| crystal | space group | system | theory | remark | result |
|---|---|---|---|---|---|
| cubic intermetallic Nb9Mo7 | Pm-3m, no. 221 | Zr_Nb center (next to 8 Nb), sublattice concentration 1/18 | PET-MAD-S 1.6 (machine-learned potential) | - | ΔE_sub 0.12 eV |
| rhombohedral LiFeTi2O6 (lithium iron titanium oxide) | R3, no. 146 | Li_Ti^0 center (6-fold site), 40-atom supercell, elemental reference states | r²SCAN | not the ground state | defect formation energy 8.06 eV |
| monoclinic Al4Zr2C5 (aluminum zirconium carbide) | C2/m, no. 12 | Li_Al center (site 2 of 2), sublattice concentration 1/12 | GGA-PBEsol | doubtful: it relaxed to a cell whose proportions differ from the given one's by over 8% | ΔE_sub 2.68 eV |
| orthorhombic intermetallic Mg2ScPd | Cmcm, no. 63 | Zn_Mg center, sublattice concentration 1/12 | optB88-vdW | - | DOS within ~0.4 eV of E_F 0.654 states/eV per atom |
| tetragonal intermetallic IrPt4Pd3(100) surface | I4/mmm, no. 139 | 5.8 Å thick layer | GGA-PBEsol | - | surface energy per unit area 2.29 J m⁻² |
| monoclinic Ti6Ni2N (titanium nickel nitride) | C2/m, no. 12 | (110) surface plane, 11.4 Å thick layer | GGA-PBEsol | - | surface energy per unit area 2.46 J m⁻² |
| triclinic AgSbS2 (silver antimony sulfide) | P-1, no. 2 | Mn_Ag center (2-fold site), sublattice concentration 1/8 | r²SCAN | - | ΔE_sub -0.45 eV |
| tetragonal Rb3NiO2 (rubidium nickel oxide) | P42/mnm, no. 136 | - | HSE | - | highest spin magnetic moment among all atomic sites 0.941 μ_B |